Calculated properties

We ran EAM (force field) on Ti2W5 (space group C2/m) (remark: without LO-TO splitting) and found that its highest zone-center phonon frequency is 290 cm⁻¹.

When Al2GaTe3 (space group #12) is calculated with r2SCAN+D3(BJ), the volume is 31 Å³ per atom.